{"compound": "Zr2Ti2SbAs", "space_group": "I4mm", "method": "r²SCAN", "colour CIELAB (L*)": 76, "colour CIELAB (a*)": 0.00, "colour CIELAB (b*)": 3, "colour CIELAB (C*)": 3}
{"compound": "Ni6AlGe", "space_group": "P4/mmm", "method": "r²SCAN", "reflectance (450 nm) [%]": 54, "reflectance (550 nm) [%]": 61, "reflectance (633 nm) [%]": 64, "reflectance (650 nm) [%]": 65}
{"compound": "BiCrSnO6", "space_group": "P4_2nm", "method": "r2SCAN+U", "gap slope with pressure [meV/GPa]": 18.9, "calculated gap slope with log volume [eV]": -3.57, "calculated least direct gap slope with log volume [eV]": -3.57, "log moment slope with log volume": 0.19, "hydrostatic bulk modulus [GPa]": 188}
{"compound": "Sr3Ag3Zn8", "space_group": "Immm", "method": "r²SCAN", "mean Bader basin volume (Sr) [Å³]": 18.9, "mean Bader basin volume (Ag) [Å³]": 22.9, "mean Bader basin volume (Zn) [Å³]": 20.2}
{"compound": "Ba2LaZn2TaO8", "space_group": "P4/mmm", "method": "r²SCAN", "energy above hull [meV/atom]": 30, "cohesive energy [eV/atom]": 5.83, "density [g/cm³]": 7.35, "formation energy with spin-orbit coupling [eV/atom]": -2.854}
{"compound": "FeAl6Si2", "space_group": "P-62m", "method": "r²SCAN", "nearest neighbours (Fe–Al) [Å]": 2.45, "nearest neighbours (Al–Si) [Å]": 2.53}
{"compound": "Y6PtSn2", "space_group": "P-62m", "method": "r²SCAN", "volume [Å³/atom]": 27.9}
{"compound": "Sn2P2S6", "space_group": "P21/c", "method": "r²SCAN", "electrons per atom (filled shells, Sn 5s)": 1.9, "band centre from the valence band top (filled shells, Sn 5s) [eV]": -4.95, "electrons per atom (filled shells, Sn 5p)": 1.5, "electrons per atom (filled shells, P 3p)": 2.9, "electrons per atom (filled shells, S 3p)": 4.5, "band centre from the valence band top (filled shells, S 3p) [eV]": -2.61}